First-principles data

r²SCAN with HSE06 band edges run on CaMgB14 [Imma], Al incorporated on the B sublattice, Wyckoff site 16j, x = 0.16, y = 0.06, z = 0.84, optimal growth conditions for forming the defect finished: formation energy with Fermi level in mid gap = 3.89 eV
r²SCAN with HSE06 band edges run on HfSnSi2O7 [C2], vacancy on the Si sublattice finished: unpaired electrons (charge -2) = 0.00, unpaired electrons (charge -3) = 1, unpaired electrons (charge -4) = 0.00